formula	system	method	remark	298 K enthalpy referenced to the isolated reactants [kJ mol⁻¹]
pre-reaction complex of the gas-phase ligand exchange Rh(CH2CHCH2)(CO)2 + Zn(C2H5)2 → Rh(C2H5)(CO)2 + Zn(CH2CHCH2)(C2H5)	singlet	ωB97M-V//ωB97X-D3(BJ)	not checked against measurements	-30.7
the product complex of the gas-phase ligand exchange Ir(acac)(CO)2 + SiH2Cl2 → IrCl(CO)2 + SiH2ClOC(CH3)(CHC(CH3)(O))	singlet; acac: acetylacetonate	PW6B95-D3(BJ)//ωB97X-D3(BJ)	not checked against measurements	-35.7
pre-reaction complex of the gas-phase ligand exchange AlF3 + Al(CH3)3 → Al(CH3)F2 + Al(CH3)2F	singlet	PBE0-D3(BJ)//ωB97X-D3(BJ)	not checked against measurements	-68.8
gas-phase adduct of Pt(PF3)3 with Si2H6 preceding oxidative addition to form Pt(SiH3)2(PF3)3	singlet	ωB97M-V//ωB97X-D3(BJ)	not checked against measurements	-40.8